First-principles data

[ωB97M-V//ωB97X-D3(BJ)] gaseous Ir(MeCp)(chd), name: (1,3-cyclohexadiene)(methylcyclopentadienyl)iridium: change in the cation's energy on relaxing from the neutral's geometry = -0.55 eV
[ωB97M-V//ωB97X-D3(BJ)] gaseous Zr(MeCp)2, name: bis(methylcyclopentadienyl)zirconium: change in the cation's energy on relaxing from the neutral's geometry = -0.13 eV, change in the anion's energy on relaxing from the neutral's geometry = -0.03 eV
[ωB97M-V//ωB97X-D3(BJ)] gaseous SnCl2(OMe), name: dichloro(methoxo)tin: change in the cation's energy on relaxing from the neutral's geometry = -0.96 eV, change in the anion's energy on relaxing from the neutral's geometry = -0.85 eV
[ωB97M-V//ωB97X-D3(BJ)] gaseous CoCl2(py), name: dichloro(pyridine)cobalt (remark: an electronic state is unsure): change in the cation's energy on relaxing from the neutral's geometry = -0.41 eV